First-principles data

## HgBe2In2I6 (space group P-1)
r²SCAN+rVV10 results
ΔE_f: -0.49 eV atom⁻¹

## Sc2MgPd4Al (space group P4/mmm)
DFT (r2SCAN) results
ΔE_f: -0.90 eV atom⁻¹

## Li3NiAl2O6 (space group P-1)
r²SCAN+U results
ΔE_f: -2.53 eV atom⁻¹

## CuGaP2Cl4 (space group Ccce)
r²SCAN+rVV10 results
ΔE_f: -0.88 eV atom⁻¹

## Rb2AgF3 (space group C2/c)
DFT (r2SCAN) results
ΔE_f: -2.26 eV atom⁻¹

## MnZn5 (space group P4/mmm)
DFT (r2SCAN) results
ΔE_f: -0.02 eV atom⁻¹

## Na2Cd(SeO4)2·2H2O (space group P21/c)
DFT (r2SCAN) results
ΔE_f: -1.21 eV atom⁻¹

## Y4Al3Si (space group Imm2)
DFT (r2SCAN) results
ΔE_f: -0.60 eV atom⁻¹

## FrLiCdO2 (space group C2/m)
DFT (r2SCAN) results
ΔE_f: -1.42 eV atom⁻¹

## EuAu2Si2 (space group I4/mmm)
DFT (r2SCAN) results
ΔE_f: -0.58 eV atom⁻¹

## Sc2Ir3Ge (space group R-3m)
DFT (r2SCAN) results
ΔE_f: -0.88 eV atom⁻¹

## Y2HfSe5 (space group Pnma)
DFT (r2SCAN) results
ΔE_f: -1.90 eV atom⁻¹

## Ba2Au3ZnSb4 (space group P-4m2)
r²SCAN+rVV10 results
ΔE_f: -0.65 eV atom⁻¹

## AgGe5Te6 (space group C2/m)
r²SCAN+rVV10 results
ΔE_f: -0.03 eV atom⁻¹

## Hf2TiNi4Sb4 (space group I-42m)
DFT (r2SCAN) results
ΔE_f: -0.65 eV atom⁻¹

## Ti12IrIn3 (space group P4/mmm)
DFT (r2SCAN) results
ΔE_f: -0.27 eV atom⁻¹